DFT results

compound & system & functional & calculated widest gap near the Fermi level [eV] & calculated gap between filled and empty levels [eV] & expt. \\
\hline
hexagonal GaInO$_3$ & indium-site aluminum (AlIn), substitution level 1/8 & DFT-r2SCAN & 2.301 & 2.301 & undoped GaInO3 (β-Ga2O3 type, C2/m): band gap = 3.3 eV (approximate) \\